OFR2 gives a neutral Ti-on-V antisite in Ti2VB2 [P4/mbm] (30-atom cell) a mean density of states in a window of roughly ±0.4 eV centred on E$_F$ of 0.888 states/eV per atom.
hybrid DFT (HSE06) predicts that Ga-site Ge (10-fold site) in Ga$_6$Zn$_2$Ba [P4/mmm] (1 in every 24 substituted) has a substitution energy of 0.4 eV.
DFT (r2SCAN) predicts that Se-site P (site 4 of 4) in a sheet of TaZr$_3$Se$_8$ (12.5% P doping) (remark: doubtful) has an E$_{vac}$ − E$_F$ of 5.8 eV.
DFT (PBEsol) predicts that Ir-site Sc in CsCl-type AlIr (6.25% Sc doping) has a mean density of states in a window of roughly ±0.4 eV centred on E$_F$ of 0.427 states/eV per atom.
MACE-MPA-0 (machine-learned potential) predicts that the (001) surface of Co8Au [I4/mmm] (7.1 Å film) has a surface formation energy of 2.2 J/m2.
hybrid DFT (HSE06) predicts that Ta-site Mn in ditantalum pentoxide (Ta$_2$O$_5$) [Pmmn] (25% Mn doping) has a theoretical max. energy gap near E$_F$ of 1.058 eV, a theoretical HOMO-LUMO gap of 1.058 eV, a total spin magnetic moment of the cell of 2 μ_B and a largest on-site spin moment of 2.571 μ_B. When undoped Ta2O5 (phase not stated) is measured, the band gap is 4.0 eV.
DFT (PBEsol) predicts that Sn-site Ti in NiAs-type CuSn (1 in every 16 substituted) has a substitution energy of 1.0 eV.
DFT (r2SCAN) predicts that a (100)-oriented CoIr$_2$Ru surface [I4/mmm] (7.5 Å thin film) has a mean density of states in a window of roughly ±0.2 eV centred on E$_F$ of 1.083 states/eV per atom, a spin polarization P close to the Fermi level of -8.07 % and a largest on-site spin moment of 2.087 μ_B.
DFT (PBEsol) predicts that Ge-site In in CaB$_2$GeO$_6$ [R$\bar{3}$] (1 in every 4 substituted) has a substitution energy of 2.6 eV.
DFT (r2SCAN) predicts that a neutral Ge vacancy defect (next to 4 Ir and 5 Ni) in Ni$_3$IrGe$_2$ [Pmc2$_1$] (24-site supercell) has an average outward displacement of the defect's nearest neighbors of -0.064 Å and a maximum host-atom displacement of 0.197 Å.
r²SCAN+D3(BJ)-ATM gives a neutral O interstitial in RuMgAs [Pnma] (24-site supercell) a mean density of states in a window of roughly ±0.4 eV centred on E$_F$ of 0.390 states/eV per atom.
HISS gives Ti$_5$HfC$_3$ [C2/m] a mean density of states in a window of roughly ±0.4 eV centred on E$_F$ of 0.400 states/eV per atom.
HISS gives a (100)-oriented Sr$_3$BaSb$_2$O surface [I4mm] (9.9 Å thin film) a theoretical direct band gap of 0.730 eV.
rev-vdW-DF2 predicts that the (100) surface of PtGeTe [Pca21] (12.5 Å film) has a surface formation energy of 1.1 J/m2.
hybrid DFT (HSE06) predicts that Pd5Ni7 [Cmmm] has a theoretical E$_g$ of 0.0 eV.
r²SCAN+rVV10 predicts that As-site Co in Cu$_3$AsS$_4$ [P$\bar{4}$3m] (1 in every 4 substituted) has a mean density of states in a window of roughly ±0.4 eV centred on E$_F$ of 0.417 states/eV per atom.